Task: estimate the RPBE//rev-vdW-DF2 result for the reaction CH3CHO* + O* → CH2CHO* + OH* on Ru(0001).
Answer: E$_{act}$ vs. separately adsorbed reactants 1.11 eV

Task: estimate the optB88-vdW//rev-vdW-DF2 result for the reaction N2H4* + O* → NH2NH* + OH* on Mo(110) (remark: the same calculation in rev-vdW-DF2 missed its lab check; the barrier may be too low, as DFT didn't follow the whole path).
Answer: E$_{act}$ vs. separately adsorbed reactants 0.70 eV

Q: What does r2SCAN+rVV10//rev-vdW-DF2 give for the step in which adsorbed Rh(CH$_3$)(PF$_3$)$_2$ and adsorbed H react to give adsorbed Rh(PF$_3$)$_2$ and adsorbed CH$_4$ on Rh(111) (remark: the same calculation in rev-vdW-DF2 missed its lab check; the slab's lower magnetic state isn't used)?
A: The E$_{act}$ vs. separately adsorbed reactants is 0.74 eV.

Q: What does rev-vdW-DF2 give for the step in which adsorbed BH$_3$ and adsorbed Cl react to give adsorbed BH$_2$ and adsorbed HCl on Ir(111) (remark: this method missed its lab check; only an estimate, as no saddle converged; the top lies below the separated reactants or products)?
A: The E$_{act}$ vs. separately adsorbed reactants is 1.14 eV.